AlN (wurtzite), Ca content 16.7% and Zr content 16.7% of cation sites, (0001) film at +2% biaxial strain, one quasi-random Al32Ca8Zr8N48 cell by r2SCAN (remark: not checked against measurements) -> longitudinal sound speed along c at open circuit 7.90 km/s
wurtzite-type BeO with zinc substituted on 16.7% of the cation sites, stress-free, one quasi-random Be40Zn8O48 cell by LDA (remark: not checked against measurements) -> longitudinal sound speed along c at open circuit 10.50 km/s
wurtzite-type AlN with lutetium substituted on 16.7% of the cation sites, (0001) film at -1% biaxial strain, one quasi-random Al40Lu8N48 cell by LDA (remark: not checked against measurements) -> longitudinal sound speed along c at open circuit 8.17 km/s
wurtzite-type GaN with lanthanum substituted on 41.7% of the cation sites, stress-free, one quasi-random Ga28La20N48 cell by r²SCAN+rVV10 (remark: not checked against measurements) -> longitudinal sound speed along c at open circuit 5.48 km/s